Computed values

1. the aqueous cleavage of the Si-O bond of Si(OH)F2-OSiH3 (a cluster model of SiO2) by water (helped by H3PO4), 3 further explicit waters, etchant at 1 mol/L, associative path: ωB97M-V/C-PCM//B3LYP-D4 (remark: this method missed its lab check; in ωB97M-V/SMD it lies below a neighboring minimum, so is no barrier from that side) Gibbs energy ΔG of transition state 3 (hydrogen transfer step) with respect to infinitely separated reactants at 25 °C 37.9 kJ/mol
2. the aqueous cleavage of the Si-Si bond of SiH3-SiH3 (a cluster model of silicon) by HF2⁻, 3 further explicit waters, etchant at 1 mol/L, associative path: PBE0-D3(BJ)/SMD//B3LYP-D4 (remark: this method missed its lab check; in ωB97M-V/SMD it lies below a neighboring minimum, so is no barrier from that side) free energy of the third transition state (Si–F bond forming, hydrogen transfer) with respect to the isolated reactants at 25 °C 96.5 kJ/mol, ΔG$_{TS4}$ relative to the sum of the isolated reactants (transfer of 2 H, T = 25 °C) 88.0 kJ/mol
3. Ge–S bond oxidation in GeH$_2$(OH)-SGeH$_3$ (GeS$_2$ cluster model) by aqueous Br$_2$, microsolvated by 3 additional H2O, c(etchant) = 1 mol/L, oxidation in multiple steps: LC-ωPBE-D3(BJ)/SMD//B3LYP-D4 (remark: this method missed its lab check; in ωB97M-V/SMD it lies below a neighboring minimum, so is no barrier from that side) Gibbs energy ΔG of transition state 3 (hydrogen transfer step) with respect to infinitely separated reactants at 25 °C -24.2 kJ/mol
4. rupture of the Si–N bond of Si(NHSiH$_3$)$_3$-NH$_2$ (a model cluster for silicon nitride) by a water molecule with the aid of ethane-1,2-diamine in aqueous solution, 3 extra explicit H2O, [etchant] = 1 M, associative pathway: LC-ωPBE-D3(BJ)/SMD//B3LYP-D4 (remark: this method missed its lab check; in ωB97M-V/SMD it lies below a neighboring minimum, so is no barrier from that side) Gibbs free energy of TS3 (Si-N bond cleavage) relative to the separated reactants at 25 °C 16.6 kJ/mol
5. Si–O bond cleavage in the silicon oxynitride cluster model SiF$_3$-OSi(NH$_2$)$_3$ by HF together with H$_3$O⁺ in aqueous solution, 3 additional explicit water molecules, 1 M preassociated etchant, associative pathway: ωB97M-V/C-PCM//B3LYP-D4 (remark: this method missed its lab check; in ωB97M-V/SMD it lies below a neighboring minimum, so is no barrier from that side) Gibbs energy ΔG of transition state 3 (hydrogen transfer step) with respect to infinitely separated reactants at 25 °C -45.7 kJ/mol
6. aqueous cleavage of the Si-Si bond of SiH2-SiH2 in the ring SiH2(SiH2)3 (a cluster model of amorphous silicon) by F⁻, 3 extra explicit H2O, [etchant] = 1 M, associative pathway: r²SCAN-D4/SMD//B3LYP-D4 (remark: this method missed its lab check; no saddle was found, so a constrained structure stands in for it) ΔG‡ for Si-O bond formation via TS3 measured from the separated reactants at 25 °C 42.0 kJ/mol
7. the aqueous cleavage of the Si-N bond of Si(NH2)2(OH)-NHSiH3 (a cluster model of silicon nitride) by OH⁻, 3 further explicit waters, etchant at 1 mol/L, associative path: r²SCAN-D4/SMD//B3LYP-D4 (remark: this method missed its lab check; in ωB97M-V/SMD it lies below a neighboring minimum, so is no barrier from that side) Gibbs free energy of TS3 (Si-N bond cleavage) relative to the separated reactants at 25 °C 50.0 kJ/mol
8. Si–N bond cleavage by F⁻ in the silicon nitride cluster model Si(OH)$_2$F-NHSiH$_3$ in aqueous solution, 3 extra explicit H2O, [etchant] = 1 M, associative pathway: ωB97M-V/SMD//B3LYP-D4 (remark: this method missed its lab check; in ωB97M-V/SMD it lies below a neighboring minimum, so is no barrier from that side) Gibbs energy ΔG of transition state 3 (hydrogen transfer step) with respect to infinitely separated reactants at 25 °C 46.4 kJ/mol, G$_{rel}$ of the 4th TS (Si–N bond-breaking step, 25 °C, separated reactants as reference) 29.2 kJ/mol